Simulation summary

- monoclinic Cu2 Mn3 O8 (C2/m): r2SCAN+U and HSE06 wavenumber of the most intense infrared band 496 1/cm, integrated intensity of the strongest infrared absorption band 2265 km/mol, total intensity of the IR-active modes 11035 km/mol, highest infrared-active longitudinal optical mode frequency 717 1/cm